First-principles data

When intermetallic Pu2In [P6_3/mmc] is calculated with r2SCAN meta-GGA, the formation energy per atom is -0.3 eV/atom.
We ran r2SCAN meta-GGA on intermetallic Mg5NbRh6 [P-3m1] and found that its formation energy per atom is -0.6 eV/atom.
When ordered CuGa0.5Al0.5S2 [I-4] is calculated with r2SCAN+rVV10, the formation energy per atom is -0.8 eV/atom.
We ran r2SCAN meta-GGA on GaSi31O64 [C2] and found that its formation energy per atom is -3.0 eV/atom.
When BiS2 [C2/m] is calculated with r2SCAN+D4, the formation energy per atom is -0.4 eV/atom.
We ran r2SCAN meta-GGA on neodymium indium telluride (Nd2InTe) [Fm-3m] and found that its formation energy per atom is -0.8 eV/atom.
As measured, Ca3Si2O7 (P21/c) has a formation enthalpy of -3949 kJ/mol (rankinite, 298.15 K). We ran r2SCAN+rVV10 on rankinite (Ca3Si2O7) and found that its formation energy per atom is -3.3 eV/atom.
When lithium zinc oxide (Li10Zn4O9) [P4_2/nmc] is calculated with PBE0, the formation energy per atom is -1.8 eV/atom.
We ran r2SCAN meta-GGA on intermetallic Hf15Ti16NiAl16 [P-3m1] (ISPIN = 1) and found that its formation energy per atom is -0.3 eV/atom.
When Sr16Y7Bi8TiO48 [P1] is calculated with r2SCANh, the formation energy per atom is -2.6 eV/atom.
We ran r2SCAN meta-GGA on manganese cobalt silicide (Mn3Co4Si) [I4/mmm] and found that its formation energy per atom is -0.3 eV/atom.
When Hg3Te2Se [Imm2] is calculated with r2SCAN+rVV10, the formation energy per atom is -0.2 eV/atom.
We ran DFT (PBEsol) on strontium scandium oxide (Sr3Sc4O9) [R3] and found that its formation energy per atom is -3.3 eV/atom.
We ran DFT (PBEsol) on Ti2GaN MAX phase and found that its formation energy per atom is -1.3 eV/atom.
When AgCuSnTe3 [Cc] is calculated with r2SCAN+rVV10, the formation energy per atom is -0.1 eV/atom.
We ran r2SCAN+rVV10 on calcium iron ruthenium silicide (Ca2FeRuSi2) [P-4m2] and found that its formation energy per atom is -0.5 eV/atom.